DFT results

Compound; Symmetry; Functional; Remark; Energy of mixing from Rh3Te4 and Ni3Te4 in the C2/m structure [meV/atom]
NiRh2Te4; Cm; PBE; doubtful: it includes the strain energy of another functional's geometry; -0.914
Ni2RhTe4; C2/m; PBE; doubtful: it includes the strain energy of another functional's geometry; -2.572